Simulation summary

We ran PBEsol on the (100) facet of SrSbBr (Fdd2, #43) (3.7 Å film) (remark: doubtful: the cells may differ in a second way, such as a distortion that only some of them made, so their differences needn't come from the stated change) and found that its surface energy σ is -0.11 J/m2. When the (110) surface of Pd (Fm-3m) (7.0 Å film) is calculated with revPBE (remark: doubtful: it includes the strain energy of another functional's geometry), the surface energy σ is 1.39 J/m2. In the lab, Pd (fcc, Fm-3m) shows a mean surface energy of 2.1 J/m².